Computed values

r²SCAN run on YNb3O6 [P-62m], temperature: 600 finished: LTC in the direction of easiest heat flow at 600 K from the phonon Boltzmann equation at the r2SCAN level = 18.21 W/(m·K), lattice thermal conductivity along the least conductive direction at 600 K (BTE, r2SCAN) = 7.19 W/(m·K), ratio of largest to smallest principal lattice thermal conductivity at 600 K from the phonon Boltzmann equation at the r²SCAN level = 2.53, average lattice thermal conductivity κL at 600 K without isotope scattering (Boltzmann transport equation, r2SCAN) = 14.56 W/(m·K), average phonon linewidth-to-frequency ratio at 600 K from the Boltzmann transport equation with r2SCAN = 1.0 %, r2SCAN BTE mean free path Λ50 at 50% thermal conductivity accumulation at 600 K = 20.2 nm